DFT results

crystal; system; functional; remark; thermochemical threshold energy at 0 K [eV]
gas-phase dissociative electron attachment e⁻ + SnMe2(OH)2 → SnMe(OH)2 + CH3⁻; -; PBE0-D3(BJ)//ωB97X-D3(BJ); not checked against measurements; 2.87
electron-induced loss of a singly charged oxygen cation from gas-phase MnO₃ leaving neutral MnO₂ and 2 free electrons; -; r²SCAN-D4//ωB97X-D3(BJ); "not checked against measurements; the double hybrid and the other functionals disagree"; 18.17
gas-phase dissociative ionization e⁻ + GaMe2Br → GaMeBr + CH3⁺ + 2 e⁻; -; ωB97M-V//ωB97X-D3(BJ); not checked against measurements; 12.91
gas-phase ion-pair formation e⁻ + Cu(OtBu) → Cu⁻ + OtBu⁺ (rearranged) + e⁻; -; B2GP-PLYP-D3(BJ)//ωB97X-D3(BJ); not checked against measurements; 7.46
fragmentation of gaseous AlCl(OSiH₃) into AlCl and SiH₃O⁻ upon electron capture; -; B2GP-PLYP-D3(BJ)//ωB97X-D3(BJ); not checked against measurements; 0.60
gas-phase dissociative ionization e⁻ + RhCp(CO)(N2) → RhCp(CO) + N2⁺ + 2 e⁻; -; r²SCAN-D4//ωB97X-D3(BJ); "not checked against measurements; a ground state's spin is unsure"; 16.88
gas-phase ion-pair dissociation e⁻ + IrCl₃Br → IrCl₃⁺ + Br⁻ + e⁻; -; CCSD(T)//ωB97X-D3(BJ); "not checked against measurements; a ground state's spin is unsure"; 7.84
gas-phase dissociative electron attachment e⁻ + GaHMe2 → GaMe2⁻ + H; -; ωB97M-V//ωB97X-D3(BJ); not checked against measurements; 2.44
the gas-phase dissociative ionization e⁻ + CaCl → Ca + Cl⁺ + 2 e⁻; -; ωB97M-V//ωB97X-D3(BJ); not checked against measurements; 17.05
gas-phase ion-pair formation e⁻ + CH2=CHCN → CHCHCN⁺ (rearranged) + H⁻ + e⁻; parent molecule: acrylonitrile; r²SCAN-D4//ωB97X-D3(BJ); not checked against measurements; 12.83
electron-induced loss of a singly charged bromine cation from gas-phase SiOClBr leaving neutral SiOCl and 2 free electrons; -; PBE0-D3(BJ)//ωB97X-D3(BJ); not checked against measurements; 15.32
electron-induced breakup of a free (CF₃)₂CHOH molecule into structurally rearranged CF₃CH(O)CF₃⁺, a neutral hydrogen atom and 2 outgoing electrons; parent molecule: hexafluoroisopropanol; CCSD(T)//ωB97X-D3(BJ); -; 12.84
gas-phase dissociative ionization e⁻ + SnF4(NHMe2) → SnF3(NHMe2) + F⁺ + 2 e⁻; -; PBE0-D3(BJ)//ωB97X-D3(BJ); not checked against measurements; 22.06
RuFCl⁻ formation by electron attachment to gas-phase RuFCl₂ with loss of a neutral chlorine atom; -; PBE0-D3(BJ)//ωB97X-D3(BJ); not checked against measurements; 0.32
reaction TiF₄(C₂H₄)(g) + e⁻ → TiF₄(g) + C₂H₄⁺(g) + 2e⁻; -; ωB97M-V//ωB97X-D3(BJ); not checked against measurements; 10.38
gas-phase ion-pair dissociation e⁻ + MgBr(OH) → Mg(OH)⁺ + Br⁻ + e⁻; -; B2GP-PLYP-D3(BJ)//ωB97X-D3(BJ); not checked against measurements; 8.36
gas-phase dissociative electron attachment e⁻ + Sc(SiMe3)Cl2 → ScCl2⁻ + SiMe3; -; B2GP-PLYP-D3(BJ)//ωB97X-D3(BJ); not checked against measurements; 0.81
non-resonant production of the fragment ion pair Pt⁻ + CO⁺ by electron impact on gaseous Pt(CO); -; PBE0-D3(BJ)//ωB97X-D3(BJ); "not checked against measurements; includes a large, rough spin-orbit shift"; 15.04
gas-phase dissociative electron attachment e⁻ + V(OMe)3 → V(OMe)2 + OCH3⁻; -; PBE0-D3(BJ)//ωB97X-D3(BJ); not checked against measurements; 1.85
C⁻ production from gas-phase CCl by electron attachment with Cl atom loss; -; CCSD(T)//ωB97X-D3(BJ); not checked against measurements; 2.83
dissociative electron attachment to gas-phase CuCl yielding Cl⁻ and Cu; -; r²SCAN-D4//ωB97X-D3(BJ); not checked against measurements; 0.19
the gas-phase ion-pair formation e⁻ + RuO2H → Ru(O)H⁺ + O⁻ + e⁻; -; PBE0-D3(BJ)//ωB97X-D3(BJ); "not checked against measurements; a ground state's spin is unsure"; 12.70
the gas-phase dissociative ionization e⁻ + SnCl3Br → SnCl3 + Br⁺ + 2 e⁻; -; r²SCAN-D4//ωB97X-D3(BJ); not checked against measurements; 14.78
gas-phase ion-pair formation e⁻ + AlMe3(py) → AlMe3⁻ + pyridine⁺ + e⁻; py: pyridine; B2GP-PLYP-D3(BJ)//ωB97X-D3(BJ); not checked against measurements; 10.37